{"formula": "Ti3W3Al2C4", "sg": "#164", "xc": "PET-MAD-S 1.6 (machine-learned potential)", "frequency of the lowest Γ-point optical mode (negative values denote imaginary frequencies) [cm^-1]": 65.75}
{"formula": "delafossite CuAlO2", "sg": "#166", "case": "(11-20)-plane biaxial strain: -2%", "xc": "rigid-ion Morse (force field)", "E_strain [meV per atom]": 14.38, "direction-averaged in-plane stress σip (positive for tension) [GPa]": -12.22}
{"formula": "NiCo2SiGe", "sg": "#187", "case": "under an applied pressure of 3 GPa", "xc": "DFT (LDA)", "calculated energy band gap [eV]": 0.00}
{"formula": "RbMg4P2Bi", "sg": "#123", "xc": "WC", "remark": "doubtful: it includes the strain energy of another functional's geometry", "ΔHf [eV per atom]": -0.50}